crystal; system; functional; remark; effective coordination number of O; mean bond distance of O to its bonded neighbours [Å]
t-phase HfO2 (space group P42/nmc) with 3.12 cation% Al and 3.12 cation% P; unstressed, disorder represented by a single Hf30AlPO64 quasirandom cell; r²SCAN+rVV10; the tetragonal cell is distorted, and is tetragonal only on average; 3.1; 2.078
Mg-doped antipolar orthorhombic Pbca Hf0.5Zr0.5O2 with 6.25% Mg on the cation sites and 3.12% charge-compensating O vacancies on the O sites; in-plane lattice fixed to the polar phase's (001) plane at 0% biaxial strain, most stable orientation of this phase, one Hf15Zr15Mg2O62 special quasirandom structure; r²SCAN+rVV10; -; 3.4; 2.138
non-polar orthorhombic (Pbcn) HfO2 with Al on 6.25% of the cation sites and Ta on 6.25% of the cation sites; clamped to the polar phase's (001) plane at 0% biaxial strain, in its own lowest orientation, one quasi-random Hf28Al2Ta2O64 cell; r²SCAN+rVV10; -; 2.9; 2.075